Calculated properties

MACE-MPA-0 (machine-learned potential) gives tin dioxide (SnO2) (C2/c) a ΔHf of -1.56 eV per atom. Experiment gives SnO2 (tetragonal, P42/mnm) a formation enthalpy of -2.006 eV/atom (298 K). GGA-PBEsol predicts that Al2AsSb (P4/mmm) (at 4 gigapascals) has a V/N of 19.9 Å³/atom. GGA-PBE gives MgCdW2O8 (P2) a ΔHf of -2.13 eV per atom. DFT-LDA predicts that Mn3Pd3AsP2 (P-6) has a N(E) within ~0.2 eV of EF of 0.819 states/eV per atom, a spin polarisation near the Fermi level of -26.36 % and a largest single-site spin moment (m_max) of 3.014 μB. MACE-MPA-0+D3(BJ) (machine-learned potential) predicts that AlBiO3 (R-3) (+2.4% isotropic strain within the (0001) plane) (remark: without LO-TO splitting) has a highest-frequency Γ mode without LO–TO splitting of 653 cm⁻¹. DFT-LDA gives gallium(II) sulfide (GaS) (P63/mmc) (hexagonal wurtzite as starting point) (remark: doubtful: it includes the strain energy of another functional's geometry) a ΔE relative to P63/mmc of 289.6 meV per atom. SevenNet-l3i5 (machine-learned potential) predicts that PdPtGeSi (P4mm) (remark: doubtful: it relaxed to a cell whose proportions differ from the given one's by over 8%) has a lowest optical phonon frequency at Γ (imaginary shown as negative) of 61.02 cm⁻¹. GFN1-xTB (tight binding) predicts that SnSiGe2 (Pmm2) (-2% biaxial strain in the (010) plane) has a V/N of 25.2 Å³/atom. GGA-PBEsol gives Ta4NbC5 (P-6m2) a V/N of 11.3 Å³/atom. GGA-PBE predicts that Si5C4Ge (I-4) has a V/N of 12.2 Å³/atom. PET-MAD-S 1.6 (machine-learned potential) predicts that Zr2CN (P4/mmm) (-1.5% isotropic strain within the (100) plane) has a lowest optical phonon frequency at Γ (imaginary shown as negative) of 194.1 cm⁻¹. GLLB-SC gives InAlSeTe (P3m1) (-0.8% isotropic strain within the (0001) plane) (remark: doubtful) an average electron effective mass of 0.45 m₀. PBE+U predicts that Cu2NiMn3O8 (R-3m) has a largest single-site spin moment (m_max) of 3.610 μB. DFT-LDA predicts that disilicon dinitride oxide (Si2N2O) (Cmc21) (under uniaxial strain of +2% in the [100] direction, other dimensions fixed) has an energy difference ΔE with respect to the unstrained lattice of 4.378 meV per atom and a σ_uniaxial (tensile > 0) of 6.279 GPa. PBE0@PBE gives a two-dimensional crystal of molybdenum ditelluride (MoTe2) an EA of 3.04 eV. SevenNet-l3i5 (machine-learned potential) gives Sn2GeSiO8 (Pm) a V/N of 10.7 Å³/atom.